Simulation summary

| compound | system | theory | remark | per-molecule reaction energy ΔE_r (from the uncoated surface and gaseous reactant, ΔE_r < 0 favorable) [eV] |
|---|---|---|---|---|
| bare GaN(10-10) | ordered monolayer of the carboxylic acid C12H25NO2 (R-COOH → RCOO* + H*, R = 11-aminoundecyl, H* on a surface anion), 2.43 molecules per nm², 2 per cell | BEEF-vdW on rev-vdW-DF2 geometries | not checked against measurements | -3.87 |